Computed values

Ca2MgPd3As4 (space group P-4m2) | optB88-vdW | density of states within about 0.4 eV of the Fermi level 0.361 states/eV per atom
ordered Cs0.75Na0.25Pb (space group P21/m), As_Pb defect (5-fold site), 1 in 16 | HSE06 | calculated widest gap near the Fermi level 0.221 eV | calculated gap between filled and empty levels 0.000 eV
NbW3S7Te (space group P3m1), neutral Nb_i defect, 36-atom cell | rVV10 | density of states within about 0.4 eV of the Fermi level 0.397 states/eV per atom
Co3Si (space group P63/mmc) | BEEF-vdW | density of states within about 0.4 eV of the Fermi level 1.402 states/eV per atom
Ag3PSe4 (space group Pmn21), (100) surface, 3.9 Å film | r²SCAN | electron affinity 3.99 eV
GdGa2 (space group P6/mmm), (11-20) surface, 6.3 Å film | MACE-MPA-0 (machine-learned potential) | surface energy 1.13 J/m²
MgGa2Al2 (100) surface (space group I4/mmm), 6.2 Å film | rMS-RPBEl (remark: doubtful) | work function 4.28 eV
BaIrP (space group P213), B_P defect, 1 in 8 | r²SCAN | lattice constant a 6.465 Å | mean distance from the doped site to its 3 nearest neighbours 2.139 Å | change in volume per atom -1.654 %